We ran r2SCAN meta-GGA on O at an interstitial site (O_i) in beta-silicon nitride (net charge 0 e) and found that its Bader charge of one N atom 1.5 Å from the defect center is -1.56 e, its Bader charge of one Si atom 1.8 Å from the defect center is 3.11 e, its average net Bader charge of 2 nitrogen atoms at a distance of 2.5 Å from the defect centre is -2.30 e, its average net Bader charge of 2 silicon atoms at a distance of 2.5 Å from the defect centre is 3.08 e, its average net Bader charge of 3 nitrogen atoms at a distance of 2.8 Å from the defect centre is -2.30 e and its Bader charge of one Si atom 2.9 Å from the defect center is 3.09 e.

When an N atom (bonded to 2 C and Zr, and to Hf of the surface) of intact adsorbed ZrCp(NMe2)3 on (-111)-oriented monoclinic HfO2 after surface hydroxylation (2.3 × 10¹⁴ terminal and 2.3 × 10¹⁴ bridging OH groups/cm²) (adsorbed at a surface density of 0.76 × 10¹⁴ per cm²) is calculated with r2SCAN on r2SCAN+rVV10 geometries, the Bader atomic charge q(N) in the electronic ground state is -1.27 e, the final-state Bader charge of N, including the core-hole charge is -1.20 e and the Bader electron gain ΔN of the adsorbate in response to core ionization (overestimates the transferred charge) is 0.18.

When the acid ionization of [Fe(H2O)6]³⁺ in water to H⁺ and the conjugate base [Fe(OH)(H2O)5]²⁺ is calculated with r2SCAN-D4/SMD//B3LYP-D4 with 12 explicit outer waters (remark: the same calculation in ωB97M-V/SMD missed its lab check; the method's mean absolute error on like measurements is 2.6 log units), the pKa (25 °C) is -0.2.

We ran rev-vdW-DF2 on CO adsorbed on Ni-terminated δ-Ni2Si(100) (axes b < a < c) (remark: this method missed its lab check) and found that its E_ads (negative if bound) is -1.84 eV and its reaction energy to form it from the gases CH4, H2O and H2 is 0.92 eV.

When one CO2 molecule in a-SiO2 with a low mass density (TS geometry at one supercell's bottleneck, ringed by 9 Si and 9 O atoms and centred 2.83 Å from the nearest atom of the empty host, with a closest C–O contact of 2.89 Å) is calculated with r2SCAN+rVV10 (remark: the glass is a bond-switching model), the highest harmonic vibrational wavenumber of the guest in the rigid glass is 2410 cm-1, the guest harm. vib. freq. (2nd highest, glass fixed) is 1350 cm-1, the harmonic wavenumber ν̃ of the 3rd highest guest mode in a rigid glass matrix is 640 cm-1, the 4th highest harmonic frequency of the guest (host atoms fixed) is 630 cm-1, the 5th highest harmonic frequency of the guest (host atoms fixed) is 140 cm-1 and the 6th highest harmonic frequency of the guest (host atoms fixed) is 130 cm-1.

When a Si-on-La antisite defect (Si_La) in lanthanum disilicide (LaSi2) [I41/amd, No. 141] is calculated with RPBE + dilute-defect thermodynamics (remark: not checked against measurements), the effective formation energy at 300 °C in the stoichiometric crystal is 1.29 eV, the effective formation energy at 300 °C with 0.2 at.% excess La is 3.45 eV and the effective formation energy at 300 °C with 0.2 at.% excess Si is 0.14 eV.

When a B dopant on a Sb site (B_Sb) in rhombohedral antimony telluride [R-3m, No. 166] is calculated with DD-RSH-CAM (remark: a further charge may be stable; this method missed its lab check), the only stable charge state is 0.00 e.

When Cl at the [001] Σ13 (510) symmetric tilt grain boundary in bcc Mo (1 solute atom per 0.76 nm²) is calculated with DFT (PBEsol) (remark: the same calculation in r2SCAN missed its lab check), the solute segregation energy to the lowest-energy site from a substitutional site in bulk Mo (negative if bound) is -2.24 eV.

When khatyrkite (copper dialuminide) is calculated with r2SCAN + Boltzmann transport (remark: this method missed its lab check), the a-axis phonon-limited resistivity at 373 K is 7.18 μΩ·cm, the ρ_ph along the c axis at 373 K is 6.86 μΩ·cm and the ρ_ph,avg at 373 K (average over directions) is 7.07 μΩ·cm.

When O_i defect in amorphous In-Ga oxide, cation ratio In:Ga = 1:5 (site relaxing to a peroxide at q = 0, d(O–Ga) = 1.88 Å and d(O–In) = 2.13 Å on the first O, d(O–Ga) = 1.96, 1.98 Å on the second) is calculated with HSE06 hybrid DFT (remark: a learned potential made the glass; not checked against measurements, and a related check on crystals missed; one site in one model), the charge-state transition level (0/2-) referenced to the VBM is 1.90 eV.

We ran transition-state theory on r2SCAN+rVV10 on tetrakis(dimethylamido)hafnium adsorbed on a full inhibitor layer of bis(dimethylamino)dimethylsilane (bound by SiMe2(NMe2)2 → SiC4H12N* + C2H6N*; 1.3 per nm²) on pristine W(110) (supercell area 1.48 nm², p_gas = 10 Pa) (remark: not checked against measurements; with estimated vibrations) and found that its log10 of the equilibrium fractional coverage by the intact molecule at 250 °C, ignoring reactions is -8.6.

We ran r2SCAN on r2SCAN+rVV10 geometries on one Ar atom in organosilicate glass (SiCOH) with CH3/Si = 2/3 (Si27C18O45H54 model) (lowest-energy interstitial site of one cell, centre 2.9 Å from the nearest pristine host atom, shortest contact with the host Ar···H 3.01 Å) (remark: not checked against measurements; the glass is a bond-switching model) and found that its incorporation energy relative to the isolated gas species (negative if bound) is -0.06 eV.

When the gas-phase dissociative electron attachment e⁻ + ZnEt(NMe2) → Zn(NMe2)⁻ + C2H5 is calculated with ωB97M-V//ωB97X-D3(BJ) (remark: not checked against measurements), the thermochemical threshold E_th(0 K) is 1.56 eV.

We ran LAK on r2SCAN geometries on F-43m SiGe with [Bi_Si] = 1.5×10²¹ cm⁻³ (6.25% of Si sites) (periodically doped ordered alloy, neutral impurities, r2SCAN cell parameters from before doping, excluding SOC) (remark: not checked against measurements) and found that its Fermi level relative to the conduction band minimum in the rigid-band model of the undoped host with the same number of electrons is 0.348 eV and its DOS(E_F) of the pristine host under equivalent rigid-band electron doping is 7e+21 per eV per cm³.

When Mg at the Cu(111)/TiN(111) coincidence interface with N-terminated TiN (substituting at the Cu site of greatest compression, areal density one solute per 0.66 nm², 4:3 cell matching, rotation angle 30°, TiN in-plane strains of -2.4% and -2.4%) is calculated with r2SCAN meta-GGA (remark: not checked against measurements; an idealized interface, with no sites tried inside the TiN; the two sides sheared, so it depends on the coverage), the solute segregation energy, referenced to a substitutional site in bulk Cu (negative values favour segregation) is -0.12 eV.

When Ru(C2H5)* + O* → Ru(CH3CH)* + OH* on Ru(10-11) is calculated with optB88-vdW//rev-vdW-DF2 (remark: this method puts whole depositions too far uphill), the reaction energy relative to isolated adsorbed species, without coadsorbate interactions is 0.57 eV.